Compound	Symmetry	Functional	Result
Gd2TeS2	P-3m1	r2SCAN+rVV10	rms thermal displacement of Gd atoms parallel to c at 298 K 0.094 Å; rms displacement of Gd perpendicular to c at 298 K 0.093 Å; rms thermal displacement of Te atoms parallel to c at 298 K 0.086 Å; rms displacement of Te perpendicular to c at 298 K 0.099 Å; rms thermal displacement of S atoms parallel to c at 298 K 0.093 Å; rms displacement of S perpendicular to c at 298 K 0.094 Å
Ca2NI	P63/mmc	r2SCAN meta-GGA	Ca RMS displacement per axis at 298 K 0.091 Å; N RMS displacement per axis at 298 K 0.093 Å; I RMS displacement per axis at 298 K 0.096 Å